Simulation summary

Hf₄SrS₈ (space group C2/m)
functional: r²SCAN+rVV10
mean Bader charge (Sr): 1.58 e
mean Bader charge (Hf): 2.11 e
mean Bader charge (S): -1.25 e

C₈H₁₆CdCl₄N₆O₂ (space group P1̄)
functional: r²SCAN+rVV10
mean Bader charge (Cd): 1.19 e
mean Bader charge (C): 0.99 e
mean Bader charge (O): -1.23 e
mean Bader charge (N): -1.31 e
mean Bader charge (H): 0.25 e
mean Bader charge (Cl): -0.70 e

Bi₃Eu₅ (space group P6₃/mcm)
functional: r²SCAN+rVV10
mean Bader charge (Eu): 1.10 e
mean Bader charge (Bi): -1.84 e

CdCl2-type CdBr2 (space group R-3m)
functional: r²SCAN+rVV10
mean Bader charge (Cd): 1.08 e
mean Bader charge (Br): -0.54 e

Mg₂ScSb (space group P4/mmm)
functional: r2SCAN
mean Bader charge (Sc): 1.10 e
mean Bader charge (Mg): 0.79 e
mean Bader charge (Sb): -2.67 e

Al₂Pt₇Sr₃ (space group R3̄m)
functional: r2SCAN
mean Bader charge (Sr): 1.39 e
mean Bader charge (Pt): -1.19 e
mean Bader charge (Al): 2.08 e

ordered W₀.₅Mo₀.₅B (space group Amm2)
functional: r2SCAN
mean Bader charge (W): 0.81 e
mean Bader charge (Mo): 0.75 e
mean Bader charge (B): -0.78 e

GaNi₆Sc₁₂ (space group Im3̄)
functional: r2SCAN
mean Bader charge (Sc): 1.26 e
mean Bader charge (Ni): -1.90 e
mean Bader charge (Ga): -2.63 e

SnZr₅Sb₃ (space group P6₃/mcm)
functional: r2SCAN
mean Bader charge (Zr): 1.13 e
mean Bader charge (Sn): -1.04 e
mean Bader charge (Sb): -1.53 e

GaAgBaGe₂ (space group I4̄m2)
functional: r2SCAN
mean Bader charge (Ba): 1.26 e
mean Bader charge (Ag): -0.28 e
mean Bader charge (Ga): 0.08 e
mean Bader charge (Ge): -0.53 e

pyrochlore Ru₂Pr₂O₇
functional: r2SCAN
mean Bader charge (Pr): 2.23 e
mean Bader charge (Ru): 1.88 e
mean Bader charge (O): -1.18 e

PtSr₂O₄ (space group I4₁/acd)
functional: r2SCAN
mean Bader charge (Sr): 1.60 e
mean Bader charge (Pt): 1.56 e
mean Bader charge (O): -1.19 e

Ga₂HgBaCl₈ (space group R3̄)
functional: r²SCAN+rVV10
mean Bader charge (Ba): 1.66 e
mean Bader charge (Hg): 0.02 e
mean Bader charge (Ga): 1.66 e
mean Bader charge (Cl): -0.63 e

RhIr (space group I41/amd)
functional: r2SCAN
mean Bader charge (Rh): 0.09 e
mean Bader charge (Ir): -0.09 e

Mg6Sn5Bi (space group Immm)
functional: r2SCAN
mean Bader charge (Mg): 1.46 e
mean Bader charge (Sn): -1.45 e
mean Bader charge (Bi): -1.50 e

Ga₂ZnMg₈ (space group C2/m)
functional: r2SCAN
mean Bader charge (Mg): 1.34 e
mean Bader charge (Zn): -3.60 e
mean Bader charge (Ga): -3.54 e